Calculated properties

| crystal | space group | functional | atomic volume [A^3/atom] |
|---|---|---|---|
| WMo | Cmmm | r²SCAN | 15.8 |